formula, space group, case, functional, remark, surface energy γ [J/m^2]
GaAlO3, R-3, "(0001) surface plane, d_slab = 17.9 Å", PBE+D3, doubtful: it includes the strain energy of another functional's geometry, 1.68